Calculations on Cs2TeN2 in No. 166 with LDA yield a heat of formation of -0.73 eV/atom.
With r2SCAN+SOC, we obtain for Au2PtY in No. 139 (remark: doubtful: it includes the strain energy of another functional's geometry) a heat of formation of -0.81 eV/atom.
With AM05, we obtain for LiScAuTl in F-43m a heat of formation of -0.47 eV/atom.
With r²SCAN, we obtain for LiScPtSi in F-43m a heat of formation of -0.99 eV/atom.
Calculations on AgAu3La2 in No. 25 with r²SCAN yield a heat of formation of -0.76 eV/atom.
With r²SCAN, we obtain for SnThTl2S4 in No. 10 a heat of formation of -1.15 eV/atom.
With MS-PBEl, we obtain for 2H-CuYO2 in No. 194 a heat of formation of -2.36 eV/atom.
With PET-MAD-S 1.6 (machine-learned potential), we obtain for KRb2Cu3P2 in R-3m a heat of formation of -0.38 eV/atom.